Computed values

Within DFT-PBEsol, c-hafnia is found to have a formation energy of -3.5 eV per atom. In the lab, HfO2 (phase not stated) shows a formation enthalpy of -1113.7 kJ/mol. Within PET-MAD-S 1.6 (machine-learned potential), SrRh2 [Fd-3m] is found to have a formation energy of -0.3 eV per atom. Within DFT-PBE, NbPtSe4 [P2/m] (remark: doubtful: it includes the strain energy of another functional's geometry) is found to have a formation energy of -0.5 eV per atom. Within DFT-PBEsol, Cu6Na3K3As4 [#8] is found to have a formation energy of -0.2 eV per atom. Y2AgGa [P4/mmm] was studied in DFT-PBEsol, where its formation energy equals -0.5 eV per atom. Within SCAN, PdBi [#14] (remark: doubtful: it includes the strain energy of another functional's geometry) is found to have a formation energy of -0.2 eV per atom. Within rev-vdW-DF2, SnGe3Br8 [P-6m2] is found to have a formation energy of -0.7 eV per atom. ordered Mg0.25Zn0.75Te [#25] was studied in PBE+D3(BJ), where its formation energy equals -0.4 eV per atom. Al3NiLa8 [#186] was studied in DFT-PBE, where its formation energy equals -0.3 eV per atom. cadmium hafnate [#155] was studied in SevenNet-l3i5 (machine-learned potential), where its formation energy equals -2.5 eV per atom. Within r2SCAN+D4, InGaSe2 [P-6m2] (remark: doubtful: it includes the strain energy of another functional's geometry) is found to have a formation energy of -0.6 eV per atom. Within DFT-PBEsol, GaAg2Tb [#225] is found to have a formation energy of -0.3 eV per atom. BiPF10 [#2] was studied in PBE+D3 (remark: doubtful: it includes the strain energy of another functional's geometry), where its formation energy equals -2.1 eV per atom. TiHfSrBaO6 [#47] was studied in TPSS (remark: doubtful: it includes the strain energy of another functional's geometry), where its formation energy equals -3.3 eV per atom. NiMnP2S6 [#5] was studied in DFT (LDA) (remark: doubtful: it includes the strain energy of another functional's geometry), where its formation energy equals -0.3 eV per atom. Ba3SrTaNbS9 [P3m1] was studied in DFT-PBE (remark: doubtful: it includes the strain energy of another functional's geometry), where its formation energy equals -1.5 eV per atom. Within PBE+U, NiVF5 [C2/c] is found to have a formation energy of -2.8 eV per atom. Within PW91, infinite-layer CuCaO2 is found to have a formation energy of -1.9 eV per atom. SnPbCd [#69] was studied in MACE-MPA-0 (machine-learned potential), where its formation energy equals 0.1 eV per atom. VTaO4 [#31] was studied in DFT (LDA) (remark: doubtful: it includes the strain energy of another functional's geometry), where its formation energy equals -3.1 eV per atom. Within DFT (LDA), a sheet of SnP5 is found to have a formation energy of 0.6 eV per atom. ZrVS2Te2 [P3m1] was studied in PBE+D3(BJ), where its formation energy equals -0.8 eV per atom. MoRuCN [#187] was studied in DFT-PBE (remark: doubtful: it includes the strain energy of another functional's geometry), where its formation energy equals 0.3 eV per atom. PbGe9 [#44] was studied in SCAN, where its formation energy equals 0.1 eV per atom. Within DFT-PBE, In8P2As3Sb3 [P3m1] is found to have a formation energy of -0.2 eV per atom. In3Sc3YN7 [#160] was studied in PET-OMAD-S (machine-learned potential), where its formation energy equals -1.1 eV per atom. Within DFT (LDA), Au2Cl3 [R-3c] is found to have a formation energy of -0.2 eV per atom. Within DFT-PBE, VYO3 [#221] (remark: not the ground state) is found to have a formation energy of -2.7 eV per atom. CuNi4Co3 [#156] was studied in MACE-MPA-0 (machine-learned potential), where its formation energy equals 0.0 eV per atom. Within DFT-r2SCAN, YScBN3 [Pm] is found to have a formation energy of -1.2 eV per atom. A nanosheet of Bi3SbSe6 was studied in PW91 (remark: doubtful: it includes the strain energy of another functional's geometry), where its formation energy equals -0.3 eV per atom. SrMg4Zr [P-6m2] was studied in SevenNet-l3i5 (machine-learned potential), where its formation energy equals 0.1 eV per atom.